First-principles data

Task: estimate the DFT (r2SCAN) result for intermetallic SrAuIn (Pnma).
Answer: RMS atomic displacement (Sr, a axis, 298 K) 0.110 angstrom, root-mean-square displacement of strontium atoms along b at 298 K 0.111 angstrom, 298 K rms displacement ⟨u_c²⟩^(1/2) of strontium atoms 0.114 angstrom, RMS atomic displacement (Au, a axis, 298 K) 0.116 angstrom, root-mean-square displacement of gold atoms along b at 298 K 0.108 angstrom and 298 K rms displacement ⟨u_c²⟩^(1/2) of gold atoms 0.119 angstrom

Task: estimate the r2SCAN with spin–orbit coupling result for mobile electrons in GaAgTeS (Cc).
Answer: thermoelectric power at 900 K and a carrier density of 1e+18 cm⁻³ -390 μV K⁻¹, thermoelectric power at 900 K and a carrier density of 1e+19 cm⁻³ -204 μV K⁻¹ and thermoelectric power at 900 K and a carrier density of 1e+20 cm⁻³ -80 μV K⁻¹

Task: estimate the r2SCAN with spin–orbit coupling result for AlInZnTeSe3 (P1).
Answer: Seebeck coefficient along the most conductive principal axis at 900 K without doping -84 μV K⁻¹, S (undoped, second-best conducting axis, 900 K) -863 μV K⁻¹ and undoped Seebeck coefficient along the third-best conducting direction at 900 K -625 μV K⁻¹

Q: What does HSE06 with spin–orbit coupling give for mobile electrons in calcium phosphide Ca3P4 (Fdd2)?
A: The thermoelectric power at 600 K and a carrier density of 1e+18 cm⁻³ is -642 μV K⁻¹, the thermoelectric power at 600 K and a carrier density of 1e+19 cm⁻³ is -444 μV K⁻¹, the thermoelectric power at 600 K and a carrier density of 1e+20 cm⁻³ is -250 μV K⁻¹ and the thermoelectric power at 600 K and a carrier density of 1e+21 cm⁻³ is -85 μV K⁻¹.